DFT results

[r2SCAN] BaCdH4 in Pnma, (110) surface: surface formation energy = 0.3 J m-2
[r2SCAN] LaRu2SnN in Cmcm, (111) surface: surface formation energy = 1.4 J m-2
[r2SCAN+rVV10] Mg2AsCl in I-42d, (101) surface (remark: perhaps lowered by a distortion): surface formation energy = 0.6 J m-2
[r2SCAN] Ba5Au6 in Cmmm, (010) surface: surface formation energy = 0.3 J m-2
[r2SCAN] Zr3TiO8 in I-42m, (105) surface: surface formation energy = 1.4 J m-2
[r2SCAN] CdZr4N3 in P63/mmc, (0001) surface: surface formation energy = 1.5 J m-2
[r2SCAN] Na4Ag4GaAl7O16 in P1, (100) surface: surface formation energy = 1.3 J m-2
[r2SCAN] ZnCo2N2 in P-3m1, (01-12) surface, spin-paired calculation (remark: perhaps lowered by a distortion): surface formation energy = 1.0 J m-2
[r2SCAN] RuGe in Pm-3m, (110) surface: surface formation energy = 1.3 J m-2
[r2SCAN] Ca3AlO in Pm-3m, (100) surface: surface formation energy = 0.8 J m-2
[r2SCAN] scheelite SrWO4, (112) surface: surface formation energy = 0.6 J m-2
[r2SCAN+rVV10] CaO2 in I4/mcm, (112) surface: surface formation energy = 1.0 J m-2
[r2SCAN+rVV10] LaCu3 in Immm, (010) surface: surface formation energy = 1.2 J m-2
[r2SCAN] TaNb in P4/nmm, (111) surface: surface formation energy = 2.7 J m-2
[r2SCAN+rVV10] GaAl31Sb38 in R3, (0001) surface (remark: may be polar): surface formation energy = 0.8 J m-2
[r2SCAN] Cu3Pa7O19 in P63/m, (10-12) surface (remark: may be polar): surface formation energy = 1.1 J m-2